First-principles data

Within DFT (PBEsol), Mo replacing Ti (MoTi) (11-fold site) in Ti$_2$As (space group No. 157) (sublattice concentration 1/18) is found to have a density of states within about 0.4 eV of the Fermi level of 0.853 states/eV per atom. ordered CoGe$_{0.625}$Si$_{0.375}$ (space group No. 146) was studied in r²SCAN+rVV10, where its density of states within about 0.4 eV of the Fermi level equals 0.510 states/eV per atom. Within HSE06+D3(BJ), neutral antisite Se on the Te sublattice (SeTe) in ordered MoSe$_{1.5}$Te$_{0.5}$ (space group No. 6) (24-atom supercell) (remark: doubtful: the average over energy may be far from the value at the Fermi level itself, and can even change the other way) is found to have a density of states within about 0.4 eV of the Fermi level of 0.134 states/eV per atom. PuSe (space group Fm-3m) was studied in rVV10, where its density of states within about 0.4 eV of the Fermi level equals 2.981 states/eV per atom, its spin polarisation near the Fermi level equals 92.00 %, its shear modulus (Hill average) equals 33.88 GPa, its Young's modulus (Hill average) equals 86.15 GPa, its elastic constant C11 equals 168.9 GPa and its elastic constant C12 equals 9.76 GPa. Within DFT (PBEsol), Cl replacing S (ClS) (site 2 of 7) in TiSn$_3$S$_7$Te (space group No. 156) (sublattice concentration 1/21) is found to have a density of states within about 0.4 eV of the Fermi level of 0.386 states/eV per atom. Os substituting for Fe in B2 CoFe (space group Pm-3m) (1 in 16) was studied in DFT (LDA), where its density of states within about 0.4 eV of the Fermi level equals 1.127 states/eV per atom, its spin polarisation near the Fermi level equals -62.62 %, its net spin moment of the cell equals 68.92 μB and its largest spin moment on one atom equals 2.696 μB. Tl replacing Al (TlAl) (13-fold site) in Mn$_2$FeAl$_3$ (space group No. 123) (sublattice concentration 1/12) was studied in hybrid DFT (HSE06), where its density of states within about 0.4 eV of the Fermi level equals 0.328 states/eV per atom, its spin polarisation near the Fermi level equals -40.75 %, its net spin moment of the cell equals 31.7 μB and its largest spin moment on one atom equals 3.833 μB. Au replacing Mg (Au$_\text{Mg}$) in MgV$_2$O$_4$ (space group No. 141) (sublattice concentration 1/4) was studied in hybrid DFT (HSE06) (remark: not the ground state), where its density of states within about 0.4 eV of the Fermi level equals 0.077 states/eV per atom, its spin polarisation near the Fermi level equals 99.97 %, its net spin moment of the cell equals 15 μB and its largest spin moment on one atom equals 1.662 μB. Neutral antisite vanadium on the Ni sublattice in V$_2$NiCu (space group No. 123) (36-atom supercell) was studied in hybrid DFT (HSE06), where its density of states within about 0.4 eV of the Fermi level equals 0.715 states/eV per atom. Within DFT (PBEsol), Ba$_2$LaYSe$_4$ (space group No. 10) is found to have a density of states within about 0.4 eV of the Fermi level of 0.387 states/eV per atom. Within DFT (PBEsol), Mo replacing W (MoW) in CrWN$_2$ (space group No. 8) (sublattice concentration 1/8) is found to have a density of states within about 0.4 eV of the Fermi level of 0.463 states/eV per atom, a net spin moment of the cell of 0.052 μB and a largest spin moment on one atom of 2.073 μB. TiGaF6 (space group R-3) was studied in TM, where its density of states within about 0.4 eV of the Fermi level equals 0.362 states/eV per atom, its spin polarisation near the Fermi level equals 99.94 % and its largest spin moment on one atom equals 0.891 μB. ScPt$_6$Al (space group No. 123) was studied in optB88-vdW, where its density of states within about 0.4 eV of the Fermi level equals 0.567 states/eV per atom. Within DFT (PBEsol), Mg replacing Cu (MgCu) in SrCu$_4$As$_2$ (space group No. 136) (sublattice concentration 1/16) is found to have a density of states within about 0.4 eV of the Fermi level of 0.248 states/eV per atom. Nb replacing Ti (NbTi) (next to 12 Ti) in Ti$_4$Zn (space group No. 139) (sublattice concentration 1/20) was studied in DFT (PBEsol), where its density of states within about 0.4 eV of the Fermi level equals 1.211 states/eV per atom. A neutral Ta vacancy in Ta2Mo2C3 (space group P-1) (28-atom cell) was studied in DFT (PBEsol), where its density of states within about 0.4 eV of the Fermi level equals 0.359 states/eV per atom. Ta replacing Nb (TaNb) in a sheet of NbAsSe$_5$ (sublattice concentration 1/4) was studied in HSE12s, where its density of states within about 0.4 eV of the Fermi level equals 0.289 states/eV per atom. Sr$_2$Ca$_2$La$_4$In$_7$Sn (space group No. 166) (two solute atoms far from each other) was studied in optB88-vdW, where its density of states within about 0.4 eV of the Fermi level equals 0.694 states/eV per atom. Within vdW-DF3-opt2, a neutral native Zr interstitial (Zr$_\text{i}$) in LaZrGe (space group No. 129) (24-atom supercell) is found to have a density of states within about 0.4 eV of the Fermi level of 1.023 states/eV per atom. Within vdW-DF2, a neutral O-site vacancy (VO) (5-fold site) in Ba$_2$CuZnO$_4$ (space group No. 123) (32-atom supercell) is found to have a density of states within about 0.4 eV of the Fermi level of 0.149 states/eV per atom. Y$_2$CrMoCSi$_2$ (space group No. 8) was studied in hybrid DFT (HSE06), where its density of states within about 0.4 eV of the Fermi level equals 0.241 states/eV per atom. Within r²SCAN-L, a neutral Co vacancy in MgCoB (space group P4/nmm) (24-atom cell) is found to have a density of states within about 0.4 eV of the Fermi level of 0.321 states/eV per atom. CaFe$_2$Si$_2$ (space group No. 139) was studied in hybrid DFT (HSE06), where its density of states within about 0.4 eV of the Fermi level equals 0.419 states/eV per atom, its spin polarisation near the Fermi level equals -6.55 % and its largest spin moment on one atom equals 2.776 μB. Within vdW-DF3-opt1, the neutral B interstitial (B$_\text{i}$) in Sr$_3$Zn$_8$Ga$_3$ (space group No. 12) (28-atom supercell) is found to have a density of states within about 0.4 eV of the Fermi level of 0.415 states/eV per atom.